Simulation summary

crystal	symmetry	method	theoretical least direct gap [eV]
YBi2PuO8	C2/m	HSE06	2.11